La2Ir3PdAl4 in P-4m2 by r2SCAN → reflection dip wavelength λ_dip 570 nm, reflectance at the local minimum of the reflection spectrum 49 %
AsNb₂Pd₈ in Immm, orthorhombic by r2SCAN → Nb-site Vzz -6.95 ×10²¹ V/m², asymmetry parameter η of the Nb EFG tensor 0.43, magnitude of e²qQ/h at the Nb site 53.8 MHz, highest NQR transition frequency for Nb 8.83 MHz, As-site Vzz 12.8 ×10²¹ V/m², asymmetry parameter η of the As EFG tensor 0.37
CsMnS₂ in C2/m, monoclinic by r2SCAN+rVV10 → formation energy from the elements -1.19 eV atom⁻¹
AlCoCuNi in F4̄3m, cubic by r2SCAN → imaginary dielectric function ε2 (interband only) at 0.5 eV 61, imaginary dielectric function ε2 (interband only) at 0.75 eV 47, imaginary dielectric function ε2 (interband only) at 1 eV 45, imaginary dielectric function ε2 (interband only) at 1.25 eV 37, imaginary dielectric function ε2 (interband only) at 1.5 eV 25, imaginary dielectric function ε2 (interband only) at 2 eV 15
As₄Ru in P1̄, triclinic by r2SCAN → number of 4d electrons per ruthenium atom in filled states 7.4, Ru 4d-band center vs. VBM (occupied states) -2.09 eV, number of 4s electrons per arsenic atom in filled states 1.6, As 4s-band center vs. VBM (occupied states) -11.19 eV, number of 4p electrons per arsenic atom in filled states 3.3, As 4p-band center vs. VBM (occupied states) -3.79 eV
Bi4MnFe3O12 in P1 by r2SCAN+U → Mn-site Vzz -4.25 ×10²¹ V/m², asymmetry parameter η of the Mn EFG tensor 0.24, magnitude of e²qQ/h at the Mn site 33.9 MHz, highest NQR transition frequency for Mn 10.0 MHz
BaMg2ZnSe4 in Cmcm by r2SCAN+rVV10 → number of 5p electrons per barium atom in filled states 6.0, Ba 5p-band center vs. VBM (occupied states) -12.62 eV, number of 3d electrons per zinc atom in filled states 10, Zn 3d-band center vs. VBM (occupied states) -6.84 eV, number of 4p electrons per selenium atom in filled states 5.4, Se 4p-band center vs. VBM (occupied states) -2.06 eV
Sc4Rh2CuZn in R-3m by r2SCAN → bulk modulus B0 116 GPa
GeTe in R3̄m, rhombohedral by r2SCAN+rVV10 → occupied Te 5p band center relative to the Fermi level -3.58 eV
AcBrLa₂O₄ in P4/mmm, tetragonal by r2SCAN → La-site Vzz 22.1 ×10²¹ V/m², asymmetry parameter η of the La EFG tensor 0.00, magnitude of e²qQ/h at the La site 110 MHz, highest NQR transition frequency for La 23.6 MHz, Ac-site Vzz -14.1 ×10²¹ V/m², asymmetry parameter η of the Ac EFG tensor 0.00
Cl₆CsThTl in P3̄1c, trigonal by r2SCAN+rVV10 → Th-site Vzz 8.63 ×10²¹ V/m², asymmetry parameter η of the Th EFG tensor 0.00, magnitude of e²qQ/h at the Th site 649 MHz, highest NQR transition frequency for Th 195 MHz, Cl-site Vzz 3.37 ×10²¹ V/m², asymmetry parameter η of the Cl EFG tensor 0.63
AgAlH₆Rb₂ in I4/mmm, tetragonal by r2SCAN → calculated band gap 1.60 eV